DFT results

HSE06 gives KLiBeTe2 [P3m1] an elastic constant C13 of 13.04 GPa, an elastic constant C33 of 53.24 GPa, an elastic constant C44 of 15.69 GPa, a Poisson's ratio (Hill average) of 0.274, a longitudinal speed of sound in a polycrystal of 3.537 km/s and a transverse speed of sound in a polycrystal of 1.975 km/s.

LDA gives Pd₂In₃ [P3̄m1] (uniaxial [112̄0] strain of +2%) a calculated band gap of 0.00 eV.

HSE06 predicts that ordered RbCuSe₀.₅Te₀.₅ [P6̄m2] has a volume of 29.5 Å³/atom.

PET-MAD-S 1.6 (machine-learned potential) predicts that Rb₂NaHgF₆ [Fm3̄m] (remark: without LO-TO splitting) has a highest zone-center phonon of 486 cm-1.